When Sn2HfO6 (P-31m) (+2.4% [0001] uniaxial strain, lateral dimensions fixed) is calculated with GGA-PBEsol, the lowest zone-centre optic mode frequency (negative when imaginary) is 101.7 cm-1, the average electronic part of the relative permittivity is 4.711 and the zero-frequency electronic refractive index (directional average) is 2.171.